crystal  space group  system  functional  remark  result  measured
MgAs2P2  P21/c  -  r²SCANh  -  volume 21.5 Å³ per atom  -
Ca-Mg-Cu compound Ca3MgCu2  P4/mmm  under biaxial strain of +0.5% in the (100) plane  LDA (VWN)  -  calculated band gap 0.00 eV  -
MgHgSn2As3P  P1  under biaxial strain of +2.25% in the (001) plane  HSE  -  calculated smallest direct gap 0.484 eV; energy relative to the unstrained cell 6.187 meV/atom; mean in-plane stress, positive in tension 1.596 GPa  -
yttrium cobalt nickel boride YCo2NiB  P4/mmm  -  GGA-PBEsol  -  energy of formation -0.38 eV per atom  -
NaBaAgSnS4  I-4  2 GPa  HSE  -  calculated smallest direct gap 2.817 eV  -
Co-Ni-Cu compound CoNi2Cu  P4/mmm  -  DFT-LDA  doubtful: it includes the strain energy of another functional's geometry  energy of formation 0.02 eV per atom  -
GeSiC  Imm2  -  HSE  doubtful  calculated smallest direct gap 0.349 eV  -
Ti4AlGeN2  P-6m2  -  AM05  -  calculated band gap 0.00 eV  -
RbCa4P2As  P4/mmm  -  GGA-PBEsol  -  lowest optical phonon at the zone centre (negative if imaginary) -29.12 cm⁻¹  -
L10 AuCu  P4/mmm  -  r²SCAN  -  density 14.88 g/cm³; mean distance to the nearest neighbour 2.709 Å; shortest distance from Cu to its first shell of neighbours 2.709 Å  AuCu (tetra-auricupride, P4/mmm): density 15.03 g/cm³
scandium aluminum silicide Sc3AlSi2  Immm  +3.38% shear, axes [100] and [010]  GGA-PBEsol  -  density of states within about 0.2 eV of the Fermi level 0.588 states/eV per atom; energy relative to the unstrained cell 7.012 meV/atom; shear stress 3.629 GPa  -
Ta2CSi  Pmc2_1  -  r²SCAN  -  energy of formation -0.19 eV per atom  -